Computed values

Q: What does r2SCAN give for an In atom (bonded to 6 O; 3.98 Å from the defect) at an O vacancy holding two H (charge +2; as one H on metal and a hydroxyl; the missing O was bonded to 2 In and 2 Zn; nearest metals Zn at 1.7 Å, Zn at 1.9 Å, In at 2.9 Å, In at 3.4 Å and Ga at 3.5 Å) in amorphous InGaZnO4 (cooled at 270 K/ps) (remark: not checked against measurements; a learned potential made the glass; includes a lasting rearrangement of the glass; without the cell's charged background, about 0.2 eV higher per unit of positive charge; with the core hole its sign may differ)?
A: The initial-state In 1s binding-energy shift (relative to its element's mean in the defect-free film) is -0.36 eV and the initial-state In 1s binding-energy shift (relative to the same atom without the defect) is -0.09 eV.